formula, space group, method, shear modulus G [GPa], Young's modulus (Y) [GPa]
SrCu3Al5, No. 62, DFT (r2SCAN), 50, 127